First-principles data

Calculations on beta-Ge3N4 [P63/m] with PBE0@PBE yield a calculated electronic band gap of 4.05 eV.

Calculations on Ge4S2SeTe [Pm] (67% unlike-species pairs, Pm ordering) with rev-vdW-DF2 yield an E_rel (reference: Pm ordering, 22% unlike pairs) of -0.534 meV atom⁻¹.